DFT results

Crystal & Symmetry & System & Method & Surface energy σ [J/m^2] \\
\hline
LaAcAl$_{2}$O$_{6}$ & P4/mmm & (102) face & r2SCAN & 1.67 \\
Rb$_{3}$CuO$_{2}$F$_{2}$ & Cmcm & (150) face & r2SCAN+rVV10 & 0.40 \\